Computed values

[r²SCAN] LaMgSn6 (P4/mmm): electrons per atom (filled shells, Sn 5p) = 2.5, band centre from the Fermi level (filled shells, Sn 5p) = -3.06 eV
[r2SCAN+rVV10 shifted to the HSE06 gap] Tl2YScS4 (P2/m): calculated onset above band gap = 1.46 eV, onset of direct absorption at 10 per μm = 3.35 eV, direct absorption at 589 nm = 0.0052 per μm, efficiency of an ideal solar cell 0.5 μm thick by direct absorption = 2.9 %
[r2SCAN+rVV10] C13H13NO (P-1): elastic constant (C24) = -0.5 GPa, elastic constant (C25) = -3.6 GPa, elastic constant (C26) = -0.5 GPa, elastic constant (C34) = -1.2 GPa, elastic constant (C35) = 2.8 GPa, elastic constant (C36) = -0.6 GPa
[r2SCAN+rVV10] Cl2H6N2Zn (Ima2): hole mass (along a) = 0.72 m_e, hole mass (along b) = 3.4 m_e, hole mass (along c) = 5.1 m_e
[r²SCAN] Ca2GaAlO5 (Ima2): calculated least direct gap = 3.44 eV
[HSE] GeSSc4Te2 (P2/m): calculated band gap with spin-orbit coupling = 0.00 eV
[r²SCAN] W2Ru5AlB2 (P4/mbm): unscreened plasma energy of free electrons = 3.30 eV, least unscreened plasma energy over polarisations = 1.52 eV, lowest plasmon = 9.91 eV, sunlight absorbed by an opaque piece = 45 %, daylight through a 10 nm film = 15 %, width of hyperbolic range = 0.00 eV
[r2SCAN+rVV10] C16H13IN2S (P-1): energy of formation = -0.01 eV per atom
[r²SCAN] ordered MgZr0.5Ti0.5 (P4mm): width of hyperbolic range = 0.00 eV, mean interband ε2 from 800 to 2500 nm = 42
[r²SCAN] La3Pt8Sr (R3m): mean Bader charge (Sr) = 1.34 e, mean Bader charge (La) = 1.55 e, mean Bader charge (Pt) = -0.75 e
[r2SCAN+rVV10] GaTe4Ti2 (C2/m): volume = 26.9 Å³ per atom
[r²SCAN] Pt4Ge2Bi3 (C2/m): width of hyperbolic range = 0.00 eV, mean interband ε2 from 800 to 2500 nm = 47
[r²SCAN] InIr3Sn4Sr2 (P-4m2): nearest neighbours (Ir–Sn) = 2.62 Å, nearest neighbours (In–Sn) = 2.82 Å, nearest neighbours (Sr–Sn) = 3.45 Å
[r²SCAN] AgPdF6 (Cc): Curie temperature = 24 K, mean field temperature = 31 K, Curie Weiss temperature = 31 K, magnon bandwidth = 25 meV, spin wave stiffness = 79 meV Å², exchange stiffness = 0.30 pJ/m
[r²SCAN] Pt7Ga2Sn (I4/mmm): electrons per atom (filled shells, Pt 5d) = 9.0, band centre from the Fermi level (filled shells, Pt 5d) = -3.20 eV, electrons per atom (filled shells, Ga 4s) = 1.2, band centre from the Fermi level (filled shells, Ga 4s) = -7.79 eV, electrons per atom (filled shells, Ga 4p) = 2.3, band centre from the Fermi level (filled shells, Ga 4p) = -4.21 eV
[r2SCAN+rVV10] Bi2In2Sr (P63/mmc): elastic constant (C11) = 65.5 GPa, elastic constant (C12) = 24.0 GPa, elastic constant (C13) = 23.9 GPa, elastic constant (C33) = 58.7 GPa, elastic constant (C44) = 20.3 GPa